Computed values

polar Pca2_1 Hf0.5Zr0.5O2(001) slab between two RuAl(110) electrodes held at the same potential, 8 cation planes thick, ordered alloy, CsCl-type RuAl strained to fit the film, abrupt single-domain model, polarization counted from cubic fluorite, with 1/2 O removed for each outermost cation at its top interface
functional: LDA on r2SCAN+rVV10 geometries
remark: not checked against measurements; such voltages were far off in lab checks, mostly with the wrong sign
built-in bias from the top-minus-bottom electron barrier difference at zero electric displacement: -0.19 V

W/o-Hf0.5Zr0.5O2/W stack in short circuit ((001)-oriented Pca2_1 film, (110)-oriented metal), 8 cation planes thick, ordered alloy, bcc W strained to fit the film, abrupt single-domain model, polarization counted from cubic fluorite, with 1 O added for each outermost cation at its top interface
functional: PBEsol on r2SCAN+rVV10 geometries
remark: not checked against measurements; such voltages were far off in lab checks, mostly with the wrong sign
built-in bias from the top-minus-bottom electron barrier difference at zero electric displacement: -0.04 V

MFM capacitor at 0 V (ferroelectric: Pca21 Hf0.5Zr0.5O2 (111), both electrodes: Pt (111)), 6 cation planes thick, ordered alloy, fcc Pt strained to fit the film, abrupt single-domain model, polarization counted from cubic fluorite, with 1/2 H added for each outermost cation at its top interface
functional: r2SCAN+rVV10
remark: not checked against measurements; an electrode reconstructed; such voltages were far off in lab checks, mostly with the wrong sign
built-in bias from the top-minus-bottom electron barrier difference at zero electric displacement: -0.24 V

a shorted capacitor of polar (Pca21) Hf0.5Zr0.5O2 (001) between Mo(110) electrodes, 8 cation planes thick, ordered alloy, bcc Mo strained to fit the film, abrupt single-domain model, polarization counted from cubic fluorite, with Ru in place of the metal of the electrode's first plane at its top interface
functional: LDA on r2SCAN+rVV10 geometries
remark: not checked against measurements; an electrode reconstructed; such voltages were far off in lab checks, mostly with the wrong sign
built-in bias from the top-minus-bottom electron barrier difference at zero electric displacement: 0.57 V

Mo/o-HfO2/Mo stack in short circuit ((001)-oriented Pca2_1 film, (110)-oriented metal), 8 cation planes thick, bcc Mo strained to fit the film, abrupt single-domain model, polarization counted from cubic fluorite, with 1/2 O removed and 1/2 N added for each outermost cation at its top interface
functional: r2SCAN+rVV10
remark: not checked against measurements; such voltages were far off in lab checks, mostly with the wrong sign
built-in bias from the top-minus-bottom electron barrier difference at zero electric displacement: -0.29 V

a shorted capacitor of polar (Pca21) Hf0.5Zr0.5O2 (001) between O-ended RuO2(100) electrodes, 8 cation planes thick, ordered alloy, rutile RuO2 strained to fit the film, abrupt single-domain model, polarization counted from cubic fluorite, with 1/2 O removed and 1/2 F added for each outermost cation at its top interface
functional: PBEsol on r2SCAN+rVV10 geometries
remark: not checked against measurements; an electrode reconstructed; sensitive to spin; such voltages were far off in lab checks, mostly with the wrong sign
built-in bias from the top-minus-bottom electron barrier difference at zero electric displacement: -0.16 V

wurtzite Al0.67Sc0.33N(0001) film sandwiched between Ti-terminated TiN(111) electrodes under short-circuit conditions, 8 cation planes thick, ordered alloy with zigzag chains of the rarer cation, rock-salt TiN strained to fit the film, abrupt single-domain model, with 1/3 H added for each outermost cation at its top interface
functional: TASK on r2SCAN+rVV10 geometries
remark: not checked against measurements; the electrode is strained by up to 5.6%; such voltages were far off in lab checks, mostly with the wrong sign
built-in bias from the top-minus-bottom electron barrier difference at zero electric displacement: -0.14 V

a shorted capacitor of polar (Pca21) Hf0.5Zr0.5O2 (001) between Ta-ended TaN(111) electrodes, 8 cation planes thick, ordered alloy, rock-salt TaN strained to fit the film, abrupt single-domain model, polarization counted from cubic fluorite, with 1 O removed for each outermost cation at its top interface
functional: PBEsol on r2SCAN+rVV10 geometries
remark: not checked against measurements; an electrode reconstructed; such voltages were far off in lab checks, mostly with the wrong sign
built-in bias from the top-minus-bottom electron barrier difference at zero electric displacement: -0.32 V

Ru/o-Hf0.5Zr0.5O2/Ru stack in short circuit ((111)-oriented Pca2_1 film, (0001)-oriented metal), 6 cation planes thick, ordered alloy, hcp Ru strained to fit the film, abrupt single-domain model, polarization counted from cubic fluorite, with Hf in place of all the outermost cations at its top interface
functional: r2SCAN+rVV10
remark: not checked against measurements; such voltages were far off in lab checks, mostly with the wrong sign
built-in bias from the top-minus-bottom electron barrier difference at zero electric displacement: -0.08 V

parallel-plate capacitor of wurtzite-type Al0.67Sc0.33N(0001) with both Mo(110) plates grounded, 8 cation planes thick, ordered alloy with zigzag chains of the rarer cation, bcc Mo strained to fit the film, abrupt single-domain model, with Ta in place of the metal of the electrode's first plane at its top interface
functional: TASK on r2SCAN+rVV10 geometries
remark: not checked against measurements; such voltages were far off in lab checks, mostly with the wrong sign
built-in bias from the top-minus-bottom electron barrier difference at zero electric displacement: -0.16 V

MFM capacitor at 0 V (ferroelectric: Pca21 Hf0.5Zr0.5O2 (111), both electrodes: Rh (111)), 6 cation planes thick, ordered alloy, fcc Rh strained to fit the film, abrupt single-domain model, polarization counted from cubic fluorite, with 1/2 F added for each outermost cation at its top interface
functional: RPBE on r2SCAN+rVV10 geometries
remark: not checked against measurements; rough, as the potential in the film isn't linear; such voltages were far off in lab checks, mostly with the wrong sign
built-in bias from the top-minus-bottom electron barrier difference at zero electric displacement: 0.06 V

W/o-HfO2/W stack in short circuit ((001)-oriented Pca2_1 film, (110)-oriented metal), 8 cation planes thick, bcc W strained to fit the film, abrupt single-domain model, polarization counted from cubic fluorite, with 1/2 N added for each outermost cation at its top interface
functional: RPBE on r2SCAN+rVV10 geometries
remark: not checked against measurements; such voltages were far off in lab checks, mostly with the wrong sign
built-in bias from the top-minus-bottom electron barrier difference at zero electric displacement: -0.09 V

MFM capacitor at 0 V (ferroelectric: Pca21 Hf0.5Zr0.5O2 (111), both electrodes: Ir (111)), 6 cation planes thick, ordered alloy, fcc Ir strained to fit the film, abrupt single-domain model, polarization counted from cubic fluorite, with 1/2 N added for each outermost cation at its top interface
functional: PBEsol on r2SCAN+rVV10 geometries
remark: not checked against measurements; such voltages were far off in lab checks, mostly with the wrong sign
built-in bias from the top-minus-bottom electron barrier difference at zero electric displacement: 0.33 V